| compound | space group | theory | result |
|---|---|---|---|
| Ba2SnBi3 | Pnma, #62 | r2SCAN+rVV10 | occupied Bi 6s band centre relative to E_F -10.77 eV; number of electrons in occupied 6p states per Bi atom 3.9; occupied Bi 6p band centre relative to E_F -2.21 eV |
| half-Heusler YbPtBi | - | r2SCAN+rVV10 | occupied Bi 6s band centre relative to E_F -11.04 eV; number of electrons in occupied 6p states per Bi atom 3.3; occupied Bi 6p band centre relative to E_F -2.80 eV |
| Zr2Ti4C3As3 | C2/c, #15 | r2SCAN meta-GGA | occupied As 4s band centre relative to E_F -11.17 eV; number of electrons in occupied 4p states per As atom 3.7; occupied As 4p band centre relative to E_F -3.28 eV |
| CrPuS3 | Pnma, #62 | r2SCAN meta-GGA | occupied S 3p band centre relative to E_F -3.54 eV |
| SnSbTe2 | P4/mmm | r2SCAN+rVV10 | occupied Sb 5p band centre relative to E_F -3.32 eV; number of electrons in occupied 5s states per Te atom 1.8; occupied Te 5s band centre relative to E_F -11.93 eV; number of electrons in occupied 5p states per Te atom 4.2; occupied Te 5p band centre relative to E_F -3.58 eV |
| InGeTe | R-3m, #166 | r2SCAN+rVV10 | occupied Ge 4p band centre relative to E_F -3.36 eV; number of electrons in occupied 5s states per Te atom 1.7; occupied Te 5s band centre relative to E_F -11.30 eV; number of electrons in occupied 5p states per Te atom 4.3; occupied Te 5p band centre relative to E_F -2.85 eV |
| Chevrel phase InMo6Se8 | - | r2SCAN meta-GGA | occupied Se 4p band centre relative to E_F -3.26 eV |
| Ba2YMgTe5 | Cmc21, #36 | r2SCAN+rVV10 | occupied Te 5p band centre relative to E_F -1.43 eV |